Calculated properties

## amorphous indium gallium oxide with an atomic In:Ga ratio of 2:1, In atom (bonded to 6 O; 3.26 Å from the defect) at an O vacancy with one H 4.1 Å away (charge -1; as H on metal; the missing O was bonded to 1 In and 2 Ga; the metals nearest to the vacant site are In at 1.6 Å, In at 1.6 Å, In at 2.9 Å, In at 3.2 Å and Ga at 3.5 Å)
DFT (r2SCAN) results
remark: not checked against measurements; a learned potential made the glass; metals trap two of the electrons, and in HSE06 such forms are almost never as stable as charge +1; without the cell's charged background, about 0.2 eV higher per unit of positive charge; with the core hole its sign may differ
initial-state indium 1s core-electron binding energy minus its mean value in the film without defects: 0.05 eV
initial-state ΔBE(In 1s) vs. the same atom without the defect: -0.21 eV

## amorphous indium gallium oxide with an atomic In:Ga ratio of 1:2, In atom (bonded to 7 O; 3.36 Å from the defect) at an O vacancy holding two H (charge +2; as one H on metal and a hydroxyl; the missing O was bonded to 1 In and 2 Ga; nearest metals Ga at 1.9 Å, In at 2.2 Å, Ga at 2.5 Å, Ga at 2.8 Å and Ga at 3.6 Å)
DFT (r2SCAN) results
remark: not checked against measurements; a learned potential made the glass; without the cell's charged background, about 0.2 eV higher per unit of positive charge; with the core hole its sign may differ
initial-state indium 1s core-electron binding energy minus its mean value in the film without defects: 0.45 eV
initial-state ΔBE(In 1s) vs. the same atom without the defect: 0.47 eV